DFT results

When CaBe3O4 (P-62c) is calculated with PBE, the ρ_calc is 2.725 g cm⁻³, the average nearest-neighbor distance is 1.689 Å, the a is 4.581 Å, the c-axis length is 8.792 Å and the average of the 17 shortest interatomic distances from the Ca site is 2.829 Å. We ran PBEsol on LiSr2InSb2 (Pmn21) (+0.75% shear strain between [010] and [001]) and found that its electronic density of states near the Fermi level (within about 0.4 eV) is 0.300 states/eV per atom. When Hf2ZrMoSi4 (Pmmm) is calculated with PW91, the theoretical energy gap is 0.00 eV. When Si3C (P2_1/m) is calculated with MS2, the electronic density of states near the Fermi level (within about 0.2 eV) is 0.133 states/eV per atom.